Computed values

formula & system & method & remark & result \\
\hline
gallium zinc oxide (amorphous, 1 Ga per 5 Zn) & Zn atom (bonded to 4 O at 1.96 to 2.12 Å) (the higher in coupling of 2 such), defect-free, quenched sample 4 & r2SCAN & such values missed their lab check; a learned potential made the glass & C_Q(⁶⁷Zn) 38.3 MHz; quadrupolar asymmetry parameter η_Q 0.24 \\
indium zinc oxide (amorphous, 1 In per 2 Zn) & Zn atom (bonded to 4 O; 3.47 Å from the defect) at an O vacancy holding one H (charge +1; as H on metal; the missing O was bonded to 4 Zn; nearest metals Zn at 1.9 Å, Zn at 1.9 Å, Zn at 2.0 Å, Zn at 2.5 Å and Zn at 3.5 Å) & HSE06 on r2SCAN geometries & such values missed their lab check; a learned potential made the glass & C_Q(⁶⁷Zn) -23.8 MHz \\
gallium zinc oxide (amorphous, 1 Ga per 1 Zn) & Zn atom (with a share of the trapped electrons; neighbours O at 1.90 and 2.01 Å; nearest metal Zn at 2.38 Å; 1.88 Å from the defect) at an O vacancy (charge 0; the missing O was bonded to 4 Zn; nearest metals Zn at 1.8 Å, Zn at 1.8 Å, Zn at 1.9 Å, Zn at 3.0 Å and Ga at 3.3 Å) & HSE06 on r2SCAN geometries & such values missed their lab check; a learned potential made the glass & C_Q(⁶⁷Zn) 42.5 MHz; quadrupolar asymmetry parameter η_Q 0.71 \\
amorphous In-Ga-Zn-O (In:Ga:Zn = 5:1:3) & Zn atom (bonded to 5 O; 2.48 Å from the defect) at interstitial H (charge -1; as a hydroxyl; nearest metals In at 2.3 Å, Zn at 2.5 Å, In at 2.5 Å, In at 2.7 Å and Zn at 3.0 Å) & LAK on r2SCAN geometries & such values missed their lab check; a learned potential made the glass; metals trap two of the electrons, and in HSE06 such forms are almost never as stable as charge +1; includes a lasting rearrangement of the glass & C_Q(⁶⁷Zn) -24.1 MHz \\
amorphous InGaZnO4 cooled from the melt at 3 K/ps & Zn atom (bonded to 4 O; 3.88 Å from the defect) at an O vacancy with one H 2.2 Å away (charge -1; as H on metal; the missing O was bonded to 2 Ga and 1 Zn; the metals nearest to the vacant site are Ga at 1.6 Å, Ga at 1.6 Å, Zn at 2.1 Å, Ga at 3.2 Å and Zn at 3.4 Å) & r2SCAN & such values missed their lab check; a learned potential made the glass; metals trap two of the electrons, and in HSE06 such forms are almost never as stable as charge +1 & C_Q(⁶⁷Zn) 35.2 MHz; quadrupolar asymmetry parameter η_Q 0.50 \\
amorphous In-Ga-Zn-O (In:Ga:Zn = 1:1:2) & Zn atom (bonded to 5 O; to 4 O without the defect; 2.41 Å from the defect) at interstitial H (charge +1; as a hydroxyl; nearest metals Zn at 2.4 Å, Zn at 2.4 Å, Zn at 2.5 Å, In at 2.7 Å and Zn at 2.8 Å) & r2SCAN & such values missed their lab check; a learned potential made the glass; includes a lasting rearrangement of the glass & C_Q(⁶⁷Zn) -8.8 MHz; quadrupolar asymmetry parameter η_Q 0.75 \\
amorphous In-Ga-Zn oxide (In:Ga:Zn = 3:1:2) & Zn atom (bonded to 5 O; 3.51 Å from the defect) at interstitial H (charge +1; as a hydroxyl; nearest metals In at 2.5 Å, Ga at 2.5 Å, In at 2.6 Å, In at 2.7 Å and Zn at 2.8 Å) & LAK on r2SCAN geometries & such values missed their lab check; a learned potential made the glass & C_Q(⁶⁷Zn) -16.4 MHz \\
amorphous In-Ga-Zn oxide (In:Ga:Zn = 1:3:2) & Zn atom (bonded to 5 O; 3.53 Å from the defect) at an O vacancy (charge 0; the missing O was bonded to 2 Ga and 1 Zn; nearest metals Ga at 1.5 Å, Ga at 1.6 Å, Zn at 1.9 Å, Ga at 3.5 Å and Zn at 3.5 Å) & HSE06 on r2SCAN geometries & such values missed their lab check; a learned potential made the glass & C_Q(⁶⁷Zn) -25.4 MHz \\
indium zinc oxide (amorphous, 1 In per 5 Zn) & Zn atom (bonded to 4 O at 1.90 to 2.07 Å), defect-free, quenched sample 5 & HSE06 on r2SCAN geometries & such values missed their lab check; a learned potential made the glass & C_Q(⁶⁷Zn) 25.2 MHz \\
indium zinc oxide (amorphous, 1 In per 1 Zn) & Zn atom (bonded to 4 O at 1.89 to 2.09 Å), defect-free, quenched sample 7 & HSE06 on r2SCAN geometries & such values missed their lab check; a learned potential made the glass & C_Q(⁶⁷Zn) 28.5 MHz \\
amorphous In-Zn oxide (In:Zn = 1:3) & Zn atom (bonded to 4 O at 1.93 to 2.01 Å), defect-free, quenched sample 7 & HSE06 on r2SCAN geometries & such values missed their lab check; a learned potential made the glass; the sign means little, as η is near 1 & C_Q(⁶⁷Zn) -16.2 MHz \\
amorphous In-Ga-Zn-O (In:Ga:Zn = 5:1:6) & Zn atom (bonded to 4 O; 3.45 Å from the defect) at an O vacancy holding one H (charge +1; as H on metal; the missing O was bonded to 3 In; nearest metals In at 2.1 Å, In at 2.3 Å, In at 2.5 Å, Zn at 3.4 Å and In at 3.5 Å) & r2SCAN & such values missed their lab check; a learned potential made the glass & C_Q(⁶⁷Zn) 18.9 MHz; quadrupolar asymmetry parameter η_Q 0.50 \\